Calculations on a neutral C interstitial in Ti3PtC2 in P63/mmc (48-atom cell) with HSE06 yield a density of electronic states g(E) within roughly 0.4 eV on either side of the Fermi level of 0.373 states/eV per atom.

Calculations on Al5Co in P-3m1 with LDA yield a density of electronic states g(E) within roughly 0.4 eV on either side of the Fermi level of 0.502 states/eV per atom, a spin polarization near the Fermi level of -16.85 % and a largest on-site spin moment of 0.593 μ_B.

With HSE06, we obtain for Sc substituting for Ta in TaNb4 in I4/m (1 in 5) a density of electronic states g(E) within roughly 0.4 eV on either side of the Fermi level of 1.109 states/eV per atom.

Calculations on a neutral lanthanum vacancy in Ni4LaSi in Cmmm (36-atom cell) with PBEsol yield a density of electronic states g(E) within roughly 0.4 eV on either side of the Fermi level of 0.659 states/eV per atom.

Calculations on a neutral gold vacancy (next to 6 Ag and 6 Au) in Ag2Au3 in P4/m (30-atom cell) with r2SCAN yield a density of electronic states g(E) within roughly 0.4 eV on either side of the Fermi level of 0.255 states/eV per atom.

With r2SCAN, we obtain for ordered Sn1.5Si5.5C in P3m1 a density of electronic states g(E) within roughly 0.4 eV on either side of the Fermi level of 0.112 states/eV per atom.

Calculations on CoZrScGe2 in C2/m with r2SCAN+rVV10 yield a density of electronic states g(E) within roughly 0.4 eV on either side of the Fermi level of 0.556 states/eV per atom.

Calculations on a neutral antimony vacancy in SnNi2BaSb in P4/nmm (30-atom cell) with r2SCAN+SOC yield a density of electronic states g(E) within roughly 0.4 eV on either side of the Fermi level of 0.590 states/eV per atom.

Calculations on Ca substituting for Pt in fluorite-type PtSn2 in Fm-3m (1 in 8) with SOGGA yield a density of electronic states g(E) within roughly 0.4 eV on either side of the Fermi level of 0.403 states/eV per atom.

Calculations on an arsenic-on-tellurium substitution (site 2 of 4) in ordered Hf0.5Ti0.5Te2 in P-3m1 (1 in 24) with mBEEF yield a density of electronic states g(E) within roughly 0.4 eV on either side of the Fermi level of 0.320 states/eV per atom.

Calculations on a strontium-on-yttrium substitution in Al9Y2Ca in R-3m (1 in 8) with vdW-DF3-opt1 yield a density of electronic states g(E) within roughly 0.4 eV on either side of the Fermi level of 0.457 states/eV per atom.

Calculations on a neutral Ti vacancy (14-fold site) in Ti4GaC2 in Cmcm (42-atom cell) with r2SCAN yield a density of electronic states g(E) within roughly 0.4 eV on either side of the Fermi level of 0.504 states/eV per atom.

Calculations on Te substituting for As in Co3AsO8 in R-3m (1 in 4) with HSE06 yield a density of electronic states g(E) within roughly 0.4 eV on either side of the Fermi level of 0.061 states/eV per atom, a spin polarization near the Fermi level of -100 %, a net μ_spin per cell of 7 μ_B and a largest on-site spin moment of 0.671 μ_B.

With r2SCAN+rVV10, we obtain for Co6HfZrTiSi6 in Fmm2 a density of electronic states g(E) within roughly 0.4 eV on either side of the Fermi level of 0.495 states/eV per atom and a mixing energy relative to Co6HfZr2Si6 and Co6HfTi2Si6 in the Fmmm structure of 2.134 meV atom⁻¹.

Calculations on a lead-on-tin substitution in SnFe3C in Pm-3m (1 in 8) with LDA yield a density of electronic states g(E) within roughly 0.4 eV on either side of the Fermi level of 1.225 states/eV per atom, a spin polarization near the Fermi level of -24.70 %, a net μ_spin per cell of 16.87 μ_B and a largest on-site spin moment of 0.859 μ_B.

With LDA, we obtain for Ga substituting for Mo (site 2 of 2) in Mo3VSe8 in P-6m2 (1 in 9) a density of electronic states g(E) within roughly 0.4 eV on either side of the Fermi level of 0.387 states/eV per atom, a spin polarization near the Fermi level of -5.56 %, a net μ_spin per cell of 2.485 μ_B and a largest on-site spin moment of 1.016 μ_B.

With HSE06, we obtain for φ-AgIn2 in I4/mcm a density of electronic states g(E) within roughly 0.4 eV on either side of the Fermi level of 0.350 states/eV per atom.

With HISS, we obtain for a bromine-on-sulfur substitution (site 10 of 10) in W3Ta2S10 in P1 (1 in 20) a density of electronic states g(E) within roughly 0.4 eV on either side of the Fermi level of 0.204 states/eV per atom.

Calculations on a cobalt-on-chromium substitution in Ga4Cr in R-3m (1 in 5) with r2SCAN+rVV10 yield a density of electronic states g(E) within roughly 0.4 eV on either side of the Fermi level of 0.275 states/eV per atom.

Calculations on neutral antisite tantalum on the vanadium sublattice (site 3 of 4) in V8Ta3Hf in P3m1 (36-atom cell) with r2SCAN yield a density of electronic states g(E) within roughly 0.4 eV on either side of the Fermi level of 1.154 states/eV per atom.

With HISS, we obtain for Mn substituting for Mo (next to 8 Ta) in Ta5Mo4 in P-3m1 (1 in 16) a density of electronic states g(E) within roughly 0.4 eV on either side of the Fermi level of 0.620 states/eV per atom.

With optPBE-vdW, we obtain for Nb5Si3 in P63/mcm (remark: doubtful: the average over energy may be far from the value at the Fermi level itself, and can even change the other way) a density of electronic states g(E) within roughly 0.4 eV on either side of the Fermi level of 0.721 states/eV per atom.

With PBEsol, we obtain for a neutral Mn vacancy in MnNi2Al4 in R-3m (28-atom cell) a density of electronic states g(E) within roughly 0.4 eV on either side of the Fermi level of 0.469 states/eV per atom, a spin polarization near the Fermi level of -37.11 %, a net μ_spin per cell of 5.346 μ_B and a largest on-site spin moment of 1.878 μ_B.

Calculations on neutral antisite vanadium on the zirconium sublattice (4-fold site) in VZr2S4Te2 in Cm (27-atom cell) with rVV10 yield a density of electronic states g(E) within roughly 0.4 eV on either side of the Fermi level of 0.486 states/eV per atom, a spin polarization near the Fermi level of 54.29 %, a net μ_spin per cell of 4.874 μ_B and a largest on-site spin moment of 1.261 μ_B.